Computed values

Within rev-vdW-DF2+SOC, Co2Ru2GeSi (P4mm) is found to have a theoretical band-gap energy of 0.00 eV.

Within r²SCAN, CoPt$_{2}$Pd$_{2}$ (No. 139) (pressure: 15 GPa) is found to have a theoretical band-gap energy of 0.00 eV.

Within HISS, Sc$_{6}$CSb (No. 148) (fixed Ti$_{6}$CSb cell) is found to have a theoretical band-gap energy of 0.00 eV.

ZrO$_{2}$ (No. 60) was studied in HSE, where its theoretical band-gap energy equals 5.98 eV. Experimentally, ZrO2 (phase not stated) has a band gap of 5.6 eV.

Within evGW0@r2SCAN, Cs2GeI4 (I4/mmm) is found to have a theoretical band-gap energy of 1.66 eV.

Zn$_{2}$SbTi$_{3}$O$_{8}$ (No. 166) (+2% biaxial (10$\bar{1}$0) strain at constant perpendicular cell length) was studied in HSE, where its theoretical band-gap energy equals 0.00 eV.

Within WC, InAlPSb (No. 115) is found to have a theoretical band-gap energy of 0.15 eV.

MgTi$_{3}$Ru$_{4}$ (No. 166) (fixed MgTi$_{3}$Fe$_{4}$ cell) was studied in GGA-PBEsol, where its theoretical band-gap energy equals 0.00 eV.

PbSnMgSe$_{3}$ (No. 11) was studied in PBE0, where its theoretical band-gap energy equals 2.08 eV.

Within TPSS, MoIr (No. 221) is found to have a theoretical band-gap energy of 0.00 eV. In experiments on MoIr (Pmma), the band gap is 0 eV (a metal, no gap).

Zr$_{2}$Fe$_{2}$Ir$_{4}$CoNi$_{3}$Ga$_{4}$ (No. 42) was studied in PBEsol+DMFT, where its theoretical band-gap energy equals 0.00 eV.

Within r²SCAN, La$_{2}$Ru$_{3}$CoAl$_{4}$ (No. 115) is found to have a theoretical band-gap energy of 0.00 eV.